rhombohedral FrPmSe2 (francium promethium selenide) in R-3m by r²SCAN+rVV10 => E_f -1.99 eV atom⁻¹
rhombohedral As2 C3 Ti5 in R-3m by DFT-r2SCAN => E_f -1.01 eV atom⁻¹
CaHf15O31 in P1 by DFT-r2SCAN => E_f -3.72 eV atom⁻¹
NH4SbCl6 in C2/c by r²SCAN+rVV10 => E_f -0.86 eV atom⁻¹
FeBO3 in P21/c by r²SCAN+U => E_f -2.06 eV atom⁻¹
rhombohedral InZr4S8 (indium zirconium sulfide) in R-3m by r²SCAN+rVV10 => E_f -1.64 eV atom⁻¹
trigonal AgCoIrO6 (silver cobalt iridium oxide) in P-31c by r²SCAN+U => E_f -0.68 eV atom⁻¹
tetragonal TbMn2Si2 (terbium manganese silicide) in I4/mmm by DFT-r2SCAN => E_f -0.64 eV atom⁻¹
KTl2CeOF5 in I4mm by DFT-r2SCAN => E_f -2.84 eV atom⁻¹
C18H14O2 in P-1 by r²SCAN+rVV10 => E_f -0.12 eV atom⁻¹
Na3Bi3PaSe8 in R-3m by r²SCAN+rVV10 => E_f -0.99 eV atom⁻¹
monoclinic RbUPuO6 (rubidium uranium plutonium oxide) in C2/m by r²SCAN+U => E_f -2.94 eV atom⁻¹
monoclinic PtIrO4 (platinum iridium oxide) in P2/m by DFT-r2SCAN => E_f -0.76 eV atom⁻¹
orthorhombic K1 O3 P1 in Pnma by DFT-r2SCAN => E_f -2.44 eV atom⁻¹ [measured: K1 O3 P1 (monoclinic, P21/c): formation enthalpy = -1246 kJ/mol, or -2.583 eV/atom]
orthorhombic AgMnNpS4 (silver manganese neptunium sulfide) in Imma by DFT-r2SCAN => E_f -1.14 eV atom⁻¹
MgPd8Ga2 in C2/m by DFT-r2SCAN => E_f -0.51 eV atom⁻¹
Y3RhGe2 in Pnma by DFT-r2SCAN => E_f -0.99 eV atom⁻¹
monoclinic intermetallic Ba5Pd2Au5 in C2/m by DFT-r2SCAN => E_f -0.74 eV atom⁻¹
cubic intermetallic CuAuBe4 in F-43m by DFT-r2SCAN => E_f -0.18 eV atom⁻¹
cubic Ge3 P4 in P-43m by DFT-r2SCAN => E_f 0.02 eV atom⁻¹
orthorhombic intermetallic CrIr in Cmmm by DFT-r2SCAN => E_f -0.25 eV atom⁻¹
tetragonal intermetallic Ca4Ag3Bi8 in P-4m2 by r²SCAN+rVV10 => E_f -0.43 eV atom⁻¹
tetragonal intermetallic NbWNi14 in P4/mmm by DFT-r2SCAN => E_f -0.05 eV atom⁻¹
orthorhombic CeRuB2 (cerium ruthenium boride) in Pnma by DFT-r2SCAN => E_f -0.61 eV atom⁻¹